First-principles data

HSE06 hybrid DFT run on Hg₂Mg₅CdTe₈ in Pm, no. 6 (remark: doubtful: it includes the strain energy of another functional's geometry) finished: alloy formation enthalpy from the R3m parent compounds HgCd₃Te₄ and HgMg₃Te₄ = 0.643 meV atom⁻¹
HSEsol run on Hg2MgCd5Te8 in Pm (remark: doubtful: it includes the strain energy of another functional's geometry) finished: alloy formation enthalpy from the R3m parent compounds HgCd₃Te₄ and HgMg₃Te₄ = 0.244 meV atom⁻¹